Calculated properties

Task: estimate the rev-vdW-DF2 result for Zn2Ga4Se5S3 [Pm, No. 6].
Answer: volume 22 Å³ per atom

Task: estimate the PET-OMAD-S (machine-learned potential) result for ScBi3Se6 [P21/m].
Answer: volume 27 Å³ per atom

Task: estimate the PET-OMat-S+D3(BJ) (machine-learned potential) result for MgAgInSe3 [Cm, No. 8].
Answer: volume 27 Å³ per atom

Q: What does HSE03 give for ScZrIr2 [P4/mmm, No. 123]?
A: The volume is 17 Å³ per atom.

Q: What does HSE give for K4AuCuP2 [C2/m, No. 12]?
A: The volume is 27 Å³ per atom.

Q: What does HSE06+D3(BJ) give for Ti2SnS4Te2 [Cm]?
A: The volume is 22 Å³ per atom.

Q: What does HSE06+D3 give for BiSbSe2Te [P21/m, No. 11]?
A: The volume is 30 Å³ per atom.

Q: What does GGA-PBEsol give for Sr3LiPd3 [Cmcm, No. 63]?
A: The volume is 24 Å³ per atom.

Q: What does GGA-PBEsol give for Tl4STe [P-1]?
A: The volume is 32 Å³ per atom.

Task: estimate the GGA-PBEsol result for MnNiCd6 [P4/mmm, No. 123].
Answer: volume 18 Å³ per atom

Task: estimate the HSE result for HfTaNb2Ni4Si8 [I4mm, No. 107] (remark: doubtful).
Answer: volume 14 Å³ per atom

Task: estimate the PET-MAD-S 1.6 (machine-learned potential) result for Au3In3Sn2 [Pmm2, No. 25].
Answer: volume 23 Å³ per atom